DFT-PBEsol run on ZrAgGa2 (P4/mmm) (remark: without LO-TO splitting) finished: highest phonon wavenumber at q = 0 (without LO–TO splitting) = 224 cm⁻¹
DFT-PBEsol run on GdTeSe₂O (P4/nmm, tetragonal), shear strain of +1.2% between the [100] and [001] directions (remark: without LO-TO splitting) finished: highest phonon wavenumber at q = 0 (without LO–TO splitting) = 442 cm⁻¹
GFN1-xTB (tight binding) run on In₂Al₂NP₃ (Amm2, orthorhombic), under biaxial strain of -3% in the (001) plane finished: lowest zone-center optical phonon frequency (negative if imaginary) = 22.03 cm⁻¹
WC run on Li₂RhSb (F4̄3m, cubic) finished: lowest zone-center optical phonon frequency (negative if imaginary) = 157.9 cm⁻¹
PBEsol+D3(BJ) run on BTeF (Amm2, orthorhombic) (remark: doubtful: it relaxed to a cell whose proportions differ from the given one's by over 8%) finished: lowest zone-center optical phonon frequency (negative if imaginary) = 65.56 cm⁻¹
r2SCAN+SOC run on Ti5W (P4/mmm) finished: electronic density of states near the Fermi level (within about 0.2 eV) = 1.812 states/eV per atom
SOGGA run on KLiZnSe2 (I-4m2) finished: elastic Debye temperature θ_D = 237.4 K
DFT-PBEsol run on Mn₂CdSi (P4/mmm, tetragonal) (remark: without LO-TO splitting) finished: highest phonon wavenumber at q = 0 (without LO–TO splitting) = 378 cm⁻¹
WC run on V2Mn3Si (R-3m) (remark: doubtful: it includes the strain energy of another functional's geometry) finished: ΔH_f = -0.3 eV/atom
DFT-HSE06 run on Ba2ZrTiS6 (Fm-3m) finished: calculated bandgap energy = 0.7 eV
mBEEF run on CsLiZnS₂ (C2/c, monoclinic) finished: ΔH_f = -1.2 eV/atom
DFT-HSE06 run on LaTi₂AlC (P4/mmm, tetragonal) finished: ΔH_f = -0.2 eV/atom
vdW-DF3-opt1 run on In₇As₅Sb₂ (I4̄m2, tetragonal) (remark: doubtful: it includes the strain energy of another functional's geometry) finished: ΔH_f = -0.1 eV/atom
DFT-r2SCAN run on BeHg₄S₄Te (R3m, rhombohedral) (remark: without LO-TO splitting) finished: highest phonon wavenumber at q = 0 (without LO–TO splitting) = 613 cm⁻¹
DFT (LDA) run on In₂TiF₆ (C2/m, monoclinic), shear strain of +1.5% between the [001] and [010] directions finished: τ = 0.045 GPa
G0W0+BSE run on LaScTa₂O₈ (C2, monoclinic), under biaxial strain of -3% in the (100) plane (remark: doubtful) finished: exciton binding energy (lowest direct state) = 0.534 eV, lowest optically allowed excitonic transition energy = 5.565 eV, index of refraction n at a wavelength of 589 nm accounting for electron-hole attraction = 2.196
DFT-r2SCAN run on YSn (Cmcm, orthorhombic) finished: cell volume per atom = 28 Å^3/atom
HSE12s run on LaSn₂Sb (P4/mmm, tetragonal) (remark: doubtful) finished: mean magnitude of the group velocity on the Fermi surface = 7.372 10⁵ m/s
DFT-PBEsol run on Ti3Zr (Cmmm), on the lattice of Sc3Zr finished: electronic density of states near the Fermi level (within about 0.2 eV) = 2.224 states/eV per atom, mean magnitude of the group velocity on the Fermi surface = 2.560 10⁵ m/s, largest atomic spin magnetic moment = 0.000 Bohr magnetons
DFT (LDA) run on PbHgSTe (Pmm2, orthorhombic) finished: directional harmonic mean hole mass ⟨1/m_h*⟩⁻¹ = 0.696 m_0
DFT-r2SCAN run on Cd₂Zn₃S₃Se₂ (Imm2, orthorhombic), under biaxial strain of +1% in the (010) plane finished: distance from sulfur to the furthest atom in its first coordination sphere = 2.544 angstrom, relative change in the (010) interplanar spacing = -0.825 %
optB88-vdW run on K₃NbO₄ (I4/mmm, tetragonal) (remark: doubtful) finished: electron band mass = 0.42 m_0
DFT-PBEsol run on chalcopyrite MgSiAs2 (I-42d), at 1 GPa finished: lowest zone-center optical phonon frequency (negative if imaginary) = 68.29 cm⁻¹
DFT-HSE06 run on Sr₃La₄O₉ (R32, rhombohedral), using the Ba₃La₄O₉ cell parameters finished: calculated E_g^dir = 4.425 eV
r2SCAN+D3(BJ) run on AgC₄N₃ (Ima2, orthorhombic) (remark: without LO-TO splitting) finished: highest phonon wavenumber at q = 0 (without LO–TO splitting) = 2304 cm⁻¹
DFT-r2SCAN run on AgMn₂GaSe₄ (I4̄2m, tetragonal) (remark: not the ground state) finished: cell volume per atom = 25 Å^3/atom
HSE06+D3(BJ) run on PoCl (C2/m, monoclinic), under biaxial strain of +1.5% in the (001) plane finished: calculated bandgap energy = 1.0 eV
DFT (LDA) run on InSbS2 (P4/mmm) finished: calculated bandgap energy = 0.0 eV
r2SCAN+D3(BJ) run on Pd₂PtTeS₅ (Cm, monoclinic) finished: cell volume per atom = 19 Å^3/atom
DFT-HSE06 run on CsBaCO₃F (P6̄m2, hexagonal) finished: density = 4.144 g/cm^3, average nearest-neighbour interatomic distance = 1.935 angstrom, a = 5.599 angstrom, unit cell dimension c = 5.155 angstrom, average of the 8 shortest interatomic distances from the Ba site = 2.758 angstrom
AM05 run on Mg₅ZnTeS₂Se₃ (P1, triclinic) finished: ΔH_f = -1.1 eV/atom
DFT-PBEsol run on Hf₃AgGa₂ (P4/mmm, tetragonal) finished: elastic tensor component C33 = 193.2 GPa, elastic tensor component C44 = 87.67 GPa, polycrystalline Poisson's ratio ν (Hill average) = 0.303, longitudinal sound velocity v_l (polycrystalline) = 4.054 km/s, isotropic aggregate V_S = 2.154 km/s, elastic Debye temperature θ_D = 273.7 K